Within HSE06 (relaxed in HSE06), a water molecule taken up intact or as two OH groups by a loosely packed amorphous InGaZnO₄ network of density 5.53 g/cm³ (at a site beside a void where it rests at charge 0 as two hydroxyls, with O bonded to Zn at 1.96 Å, In at 2.22 Å, and O bonded to In at 2.23 Å, In at 2.23 Å, In at 2.57 Å) (remark: a learned potential made the glass; not checked against measurements, and a related check on crystals missed; one site in one model; includes a lasting rearrangement of the glass) is found to have a total energy of the two-hydroxyl configuration minus that of the molecular configuration of -0.41 eV.